decomposition step of surface-bound cyclic CCH(O)CHCHCHCH to cyclic CCCH(O)CHCHCH plus adsorbed H on Rh(211) / harmonic transition-state theory on RPBE//rev-vdW-DF2 / log10(k1/s⁻¹), forward step, T = 200 °C 8.6 / log10(k1/s⁻¹), forward step, T = 300 °C 9.4 / log10(k1/s⁻¹), forward step, T = 400 °C 10.0 / log10 of the backward rate constant in site⁻¹ s⁻¹ at 300 °C and unit coverages 6.5
the reaction RuH(PF2)* → Ru(PF2)* + H* on Ru(0001) / harmonic transition-state theory on r2SCAN+rVV10//rev-vdW-DF2 (remark: the same calculation in rev-vdW-DF2 missed its lab check on barriers) / log10(k1/s⁻¹), forward step, T = 200 °C 12.2 / log10(k1/s⁻¹), forward step, T = 300 °C 12.3 / log10(k1/s⁻¹), forward step, T = 400 °C 12.4 / log10 of the backward rate constant in site⁻¹ s⁻¹ at 300 °C and unit coverages 12.4
the reaction PF2* → PF* + F* on Si-terminated IrSi(011) (axes b < a < c) / harmonic transition-state theory on rev-vdW-DF2 (remark: this method missed its lab check on barriers) / log10(k1/s⁻¹), forward step, T = 200 °C 9.0 / log10(k1/s⁻¹), forward step, T = 300 °C 9.6 / log10(k1/s⁻¹), forward step, T = 400 °C 10.1 / log10 of the backward rate constant in site⁻¹ s⁻¹ at 300 °C and unit coverages 0.9
CH₂CH* → CH₂C* + H* on Mo(110) / harmonic transition-state theory on r2SCAN+rVV10//rev-vdW-DF2 (remark: the same calculation in rev-vdW-DF2 missed its lab check on barriers) / log10(k1/s⁻¹), forward step, T = 200 °C 6.8 / log10(k1/s⁻¹), forward step, T = 300 °C 7.9 / log10(k1/s⁻¹), forward step, T = 400 °C 8.8 / log10 of the backward rate constant in site⁻¹ s⁻¹ at 300 °C and unit coverages 4.6
the reaction Zn(Me-amd)* → Zn* + Me-amd* on Ir(111), Me-amd: N,N'-dimethylacetamidinate / harmonic transition-state theory on optB88-vdW//rev-vdW-DF2 (remark: the same calculation in rev-vdW-DF2 missed its lab check on barriers; no saddle was found on the path) / log10(k1/s⁻¹), forward step, T = 200 °C 13.0 / log10(k1/s⁻¹), forward step, T = 300 °C 13.1 / log10(k1/s⁻¹), forward step, T = 400 °C 13.1 / log10 of the backward rate constant in site⁻¹ s⁻¹ at 300 °C and unit coverages 9.8
reaction Ni(CH2CHCH2)(Cp)* + H* → Ni(Cp)* + CH3CHCH2* on Ni-terminated δ-Ni2Si(100) (axes b < a < c) / harmonic transition-state theory on r2SCAN+rVV10//rev-vdW-DF2 (remark: the same calculation in rev-vdW-DF2 missed its lab check on barriers; only an estimate, as no saddle converged) / base-10 logarithm of the per-site forward rate constant in s⁻¹ at 200 °C and unit coverages 4.5 / base-10 logarithm of the per-site forward rate constant in s⁻¹ at 300 °C and unit coverages 6.0 / base-10 logarithm of the per-site forward rate constant in s⁻¹ at 400 °C and unit coverages 7.1 / log10 of the backward rate constant in site⁻¹ s⁻¹ at 300 °C and unit coverages 1.3
elementary step CH₃NCH₂* → CH₃NCH* + H* at the Al/Sc-terminated (111) surface of Al₃Sc / harmonic transition-state theory on r2SCAN+rVV10//rev-vdW-DF2 (remark: the same calculation in rev-vdW-DF2 missed its lab check on barriers) / log10(k1/s⁻¹), forward step, T = 200 °C 7.1 / log10(k1/s⁻¹), forward step, T = 300 °C 8.2 / log10(k1/s⁻¹), forward step, T = 400 °C 8.9 / log10 of the backward rate constant in site⁻¹ s⁻¹ at 300 °C and unit coverages 8.0 / log10 of the reactive uptake coefficient per gas-surface collision at T = 300 °C 0.0
step in which adsorbed NH₂ and adsorbed O react to give adsorbed NH and adsorbed OH on Al/Ni-terminated NiAl(110) / harmonic transition-state theory on optB88-vdW//rev-vdW-DF2 (remark: the same calculation in rev-vdW-DF2 missed its lab check on barriers; a lower minimum lies just before the saddle) / base-10 logarithm of the per-site forward rate constant in s⁻¹ at 200 °C and unit coverages 2.3 / base-10 logarithm of the per-site forward rate constant in s⁻¹ at 300 °C and unit coverages 4.1 / base-10 logarithm of the per-site forward rate constant in s⁻¹ at 400 °C and unit coverages 5.5
the reaction cyclo[CCCHCHCHCH]* → cyclo[CCCCHCHCH]* + H* on Si-terminated tetragonal WSi2(112) / harmonic transition-state theory on RPBE//rev-vdW-DF2 (remark: a much lower path may exist) / log10(k1/s⁻¹), forward step, T = 200 °C -3.2 / log10(k1/s⁻¹), forward step, T = 300 °C -0.5 / log10(k1/s⁻¹), forward step, T = 400 °C 1.4 / log10 of the backward rate constant in site⁻¹ s⁻¹ at 300 °C and unit coverages -2.2
the reaction CH2NH2* → CH2NH* + H* on Cu(111) / harmonic transition-state theory on rev-vdW-DF2 (remark: this method missed its lab check on barriers) / log10(k1/s⁻¹), forward step, T = 200 °C 4.7 / log10(k1/s⁻¹), forward step, T = 300 °C 6.5 / log10(k1/s⁻¹), forward step, T = 400 °C 7.8 / log10 of the backward rate constant in site⁻¹ s⁻¹ at 300 °C and unit coverages 5.7
MoOCl₄* dissociation into MoOCl₃* and Cl* on the Si-terminated (112) surface of tetragonal MoSi₂ with 19.4 preadsorbed Mo atoms per nm², in-plane cell area 1.24 nm² / harmonic transition-state theory on r2SCAN+rVV10//rev-vdW-DF2 (remark: the same calculation in rev-vdW-DF2 missed its lab check on clean surfaces' barriers; the surface itself rearranges; the layer rearranges into a lower form than its reference; an adsorbed state may be short-lived; it may split as it lands; the saddle has no imaginary mode on a rigid slab; an earlier saddle may be higher; may be too fast, as any rise to the separated fragments isn't counted) / log10(k1/s⁻¹), forward step, T = 200 °C 12.2 / log10(k1/s⁻¹), forward step, T = 300 °C 12.3 / log10(k1/s⁻¹), forward step, T = 400 °C 12.3
transfer of one hydrogen atom from adsorbed Mo(NH₂)Br to the Mo/N-terminated β-Mo₂N(001) surface to leave adsorbed Mo(NH)Br / harmonic transition-state theory on r2SCAN+rVV10//rev-vdW-DF2 (remark: the same calculation in rev-vdW-DF2 missed its lab check on barriers; the program warned about an electronic state) / log10(k1/s⁻¹), forward step, T = 200 °C 2.0 / log10(k1/s⁻¹), forward step, T = 300 °C 4.0 / log10(k1/s⁻¹), forward step, T = 400 °C 5.4